Rb4Au7Sn2 [R-3m]
functional: r2SCAN meta-GGA
ρ$_{ph}$(300 K) along the most conductive axis: 61.23 μΩ·cm
ratio of the resistivity along the least conductive direction to that along the most conductive: 1.83
electrical resistivity due to phonon scattering at 77 K, calculated with Ziman's formula and the r2SCAN functional: 20.26 μΩ·cm
r2SCAN relative temperature coefficient of the electron-phonon resistivity, d(ln ρ)/dT, at 300 K: 0.339 % per K
Drude momentum relaxation time at T = 300 K calculated with r²SCAN: 9.5 fs
ħω_p (r²SCAN): 2.42 eV

YCo$_2$Si$_2$ [P4/nmm, tetragonal]
functional: r2SCAN meta-GGA
ρ$_{ph}$(300 K) along the most conductive axis: 41.10 μΩ·cm

Y$_3$GeSe$_2$ [Immm, orthorhombic]
functional: r2SCAN meta-GGA
ρ$_{ph}$(300 K) along the most conductive axis: 17.91 μΩ·cm

BaMg$_3$AgIn [P$\bar{6}$m2, hexagonal], spin-orbit: if heavy
functional: r2SCAN meta-GGA
ρ$_{ph}$(300 K) along the most conductive axis: 19.85 μΩ·cm
ratio of the resistivity along the least conductive direction to that along the most conductive: 1.75
Ziman resistivity ρ$_e$-ph at T = 77 K (r²SCAN plus SOC correction, if any): 5.46 μΩ·cm
relative increase in electron-phonon resistivity with temperature at 300 K in r²SCAN (spin-orbit correction included, if any): 0.349 % per K
r2SCAN Drude scattering time τ of electrons at 300 K, including any SOC correction: 9.0 fs
r²SCAN intraband plasma frequency with spin-orbit coupling correction, if any: 4.43 eV

Ca$_2$YCu$_2$Si$_2$S [R$\bar{3}$m, rhombohedral]
functional: DFT (PBEsol)
ρ$_{ph}$(300 K) along the most conductive axis: 14.37 μΩ·cm
ratio of the resistivity along the least conductive direction to that along the most conductive: 389.47
Ziman resistivity ρ$_e$-ph at T = 77 K: 2.83 μΩ·cm
temperature coefficient of the phonon-limited resistivity at 300 K: 0.385 % per K
Drude transport lifetime τ$_{tr}$ at T = 300 K: 21.8 fs
PBEsol plasma energy: 3.23 eV

TiNbMn$_2$Co$_4$ [P4/mmm, tetragonal]
functional: DFT (PBEsol)
ρ$_{ph}$(300 K) along the most conductive axis: 16.84 μΩ·cm
average phonon-limited current spin polarization: -31 %
magnitude of the mean phonon-limited current spin polarization: 31 %
maximum spin polarization of the phonon-limited current over all directions: 39 %

Sc$_2$MgTiB$_4$N$_2$ [R$\bar{3}$m, rhombohedral]
functional: DFT (PBEsol)
ρ$_{ph}$(300 K) along the most conductive axis: 7.65 μΩ·cm
ratio of the resistivity along the least conductive direction to that along the most conductive: 11.29
Ziman resistivity ρ$_e$-ph at T = 77 K: 0.27 μΩ·cm
temperature coefficient of the phonon-limited resistivity at 300 K: 0.571 % per K
Drude transport lifetime τ$_{tr}$ at T = 300 K: 51.8 fs
PBEsol plasma energy: 2.93 eV

Cr$_3$Si$_4$ [I4/mmm, tetragonal]
functional: r2SCAN meta-GGA
ρ$_{ph}$(300 K) along the most conductive axis: 24.60 μΩ·cm

Sc$_2$HfTaOs$_4$ [P4/mmm, tetragonal]
functional: DFT (PBEsol)
ρ$_{ph}$(300 K) along the most conductive axis: 3.81 μΩ·cm
ratio of the resistivity along the least conductive direction to that along the most conductive: 1.03
Ziman resistivity ρ$_e$-ph at T = 77 K: 0.59 μΩ·cm
temperature coefficient of the phonon-limited resistivity at 300 K: 0.364 % per K
Drude transport lifetime τ$_{tr}$ at T = 300 K: 44.1 fs
PBEsol plasma energy: 5.35 eV

Zr$_3$GeN [Cmcm, orthorhombic], spin-orbit: if heavy
functional: r2SCAN meta-GGA
ρ$_{ph}$(300 K) along the most conductive axis: 19.95 μΩ·cm
ratio of the resistivity along the least conductive direction to that along the most conductive: 4.03
Ziman resistivity ρ$_e$-ph at T = 77 K (r²SCAN plus SOC correction, if any): 4.18 μΩ·cm
relative increase in electron-phonon resistivity with temperature at 300 K in r²SCAN (spin-orbit correction included, if any): 0.393 % per K
r2SCAN Drude scattering time τ of electrons at 300 K, including any SOC correction: 12.6 fs
r²SCAN intraband plasma frequency with spin-orbit coupling correction, if any: 3.25 eV

CaCo$_2$Si$_2$ [I4/mmm, tetragonal]
functional: r2SCAN meta-GGA
ρ$_{ph}$(300 K) along the most conductive axis: 8.40 μΩ·cm
ratio of the resistivity along the least conductive direction to that along the most conductive: 1.68
electrical resistivity due to phonon scattering at 77 K, calculated with Ziman's formula and the r2SCAN functional: 1.06 μΩ·cm
r2SCAN relative temperature coefficient of the electron-phonon resistivity, d(ln ρ)/dT, at 300 K: 0.406 % per K
Drude momentum relaxation time at T = 300 K calculated with r²SCAN: 25.0 fs
ħω_p (r²SCAN): 4.12 eV

Hf$_2$TiSnB$_4$ [P$\bar{6}$m2, hexagonal]
functional: r2SCAN meta-GGA
ρ$_{ph}$(300 K) along the most conductive axis: 8.76 μΩ·cm
ratio of the resistivity along the least conductive direction to that along the most conductive: 1.48
electrical resistivity due to phonon scattering at 77 K, calculated with Ziman's formula and the r2SCAN functional: 1.17 μΩ·cm
r2SCAN relative temperature coefficient of the electron-phonon resistivity, d(ln ρ)/dT, at 300 K: 0.422 % per K
Drude momentum relaxation time at T = 300 K calculated with r²SCAN: 28.5 fs
ħω_p (r²SCAN): 4.18 eV

MgCu$_2$Ge [I4$_1$/amd, tetragonal]
functional: r2SCAN meta-GGA
ρ$_{ph}$(300 K) along the most conductive axis: 7.82 μΩ·cm

MnAg$_3$ [P4/mmm, tetragonal]
functional: DFT (PBEsol)
ρ$_{ph}$(300 K) along the most conductive axis: 9.49 μΩ·cm
magnitude of the mean phonon-limited current spin polarization: 0.00 %
maximum spin polarization of the phonon-limited current over all directions: 0.00 %

Fe3AlSn2 [P6/mmm]
functional: DFT (PBEsol)
ρ$_{ph}$(300 K) along the most conductive axis: 10.42 μΩ·cm
magnitude of the mean phonon-limited current spin polarization: 0.00 %
maximum spin polarization of the phonon-limited current over all directions: 0.00 %

Mn2CoAl3 [P4/mmm]
functional: DFT (PBEsol)
ρ$_{ph}$(300 K) along the most conductive axis: 19.47 μΩ·cm
magnitude of the mean phonon-limited current spin polarization: 0.00 %
maximum spin polarization of the phonon-limited current over all directions: 0.00 %